Calculated properties

monoclinic CdCaF$_2$Cl$_2$ in P2/m was studied in r2SCAN+D3(BJ), where its atomic volume equals 19.6 Å³/atom.

Within LDA, B2 RuTi in Pm$\bar{3}$m (-3% uniaxial strain along [111]) is found to have an electronic density of states near the Fermi level (within about 0.2 eV) of 0.264 states/eV per atom, a Fermi velocity averaged over the Fermi surface of 7.512 10⁵ m/s, an elastic strain energy of 10.61 meV atom⁻¹ and a uniaxial stress (+ tensile, − compressive) of -8.249 GPa.

cubic GaPtTiLi in F$\bar{4}$3m was studied in PBEsol, where its atomic volume equals 13.9 Å³/atom.

trigonal ordered Sn$_{0.25}$Ge$_{0.125}$Si$_{0.625}$ in P3m1 was studied in PBEsol, where its atomic volume equals 23.6 Å³/atom.